Q: What does LDA give for ScInO3 (No. 148)?
A: The E_form is -2.86 eV atom⁻¹.

Task: estimate the PBE result for V2SiN2S2 (No. 187).
Answer: E_form -0.82 eV atom⁻¹